Calculated properties

Task: estimate the RPBE ΔSCF on r²SCAN+rVV10 geometries result for a surface Ni atom (bonded to 6 Al and 4 Ni, and to S of the adsorbate; 0.1 Å above the adsorbate-free surface's top heavy atom) beside intact adsorbed H2S on bare NiAl(110) (coverage 1.08 per nm²) (remark: its lab check passed, but had no case like this).
Answer: Fermi-referenced Ni 2p3/2 XPS binding energy calibrated to a single measured peak 852.76 eV and EB(Ni 2p3/2) − EB(substrate Ni 2p3/2) -0.11 eV

Task: estimate the PBEsol ΔSCF on r²SCAN+rVV10 geometries result for a surface Ni atom (bonded to 4 Si, and to I of the adsorbate; 0.1 Å above the adsorbate-free surface's top heavy atom) beside reacted SiH2I2 (split into SiH2 (on Ni and Si), I (on Ni) and I (on Si)) on clean NiSi(010) surface (indexed in Pnma with b as the shortest axis) (surface coverage 0.89 nm⁻²) (remark: its lab check passed, but had no case like this; the thin slab distorts; the surface is metastable, as it has a lower form; its calibration, in a metal, may not carry over; other products may be lower).
Answer: Fermi-referenced Ni 2p3/2 XPS binding energy calibrated to a single measured peak 852.86 eV